According to optB86b-vdW, a MoSSe homobilayer stacked AbA AbA, atomic sequence S-Mo-Se-Se-Mo-S from the bottom (under a vertical pressure of 2 GPa, sites lettered from the bottom, anions in capitals) (remark: not checked against measurements; sensitive to the choice of valence shells) has an energy (enthalpy) difference with respect to the AbA BcB configuration of 129.74 meV per unit cell and a vertical distance between the nearest atomic planes of adjacent layers of 3.568 angstrom.